DFT results

[PBE] Al₂Fe₄NbTa [R3̄m, no. 166]: a-axis length = 4.186 Å, unit-cell parameter c = 20.51 Å, mass density = 8.824 g cm⁻³, mean nearest-neighbour distance = 2.563 Å, shortest interatomic distance = 2.563 Å
[r²SCAN+D3(BJ)] LiOH [P4/nmm], sheet, 4 layers: E_vac − E_CBM = 0.59 eV
[LDA] defect chalcopyrite zinc gallium telluride, In atom occupying a Ga lattice site (InGa) (site 1 of 2), 1 in 10 (remark: doubtful: it includes the strain energy of another functional's geometry): ΔE_sub = 0.14 eV
[PBEsol] CaPd2As2, (100) film, about 9 Å thick (on the ordered crystal's own axes) (remark: doubtful): electronic DOS in a window of about ±0.2 eV centered on the Fermi energy = 0.444 states/eV per atom
[SevenNet-l3i5 (machine-learned potential)] rutile-type zirconium oxide [P4₂/mnm, no. 136], F atom occupying an O lattice site (FO), 1 in 16: ΔE_sub = 0.20 eV
[PBE+D3(BJ)] ZnPS₃ [C2/m, no. 12], two-dimensional structure, 3 layers: average electron effective mass = 0.24 m₀
[PW91] Ti₂SiGe(010) surface [C2/m, no. 12], 7.3 Å film (remark: doubtful: it includes the strain energy of another functional's geometry): surface energy σ = 1.49 J m-2
[HSE06+D3(BJ)] Al6Te2SSe3, sheet (remark: doubtful: it includes the strain energy of another functional's geometry): mixing energy relative to isostructural Al₂TeSe and Al₂SSe sheets = -11.4 meV atom⁻¹